Computed values

With r2SCAN, we obtain for WGeC2 (P3m1, trigonal) an E_f of 0.55 eV/atom.